Computed values

compound	system	functional	remark	Hf 4f7/2 binding energy (referenced to the vacuum level of the adsorbate-free surface, calibrated to one measured line) [eV]
hydroxylated monoclinic HfO2 (-111) facet with 2.3 terminal OH and 2.3 μ-OH groups per nm²	surface Hf atom (bonded to 6 O, and to N of the adsorbate; 1.8 Å below the adsorbate-free surface's top heavy atom) beside intact adsorbed HNMe2, coverage 0.76 per nm²	PBEsol ΔSCF on r²SCAN+rVV10 geometries	its lab check passed, but had no case like this; its calibration, in a metal, may not carry over; less sure for a transition metal in a compound	21.09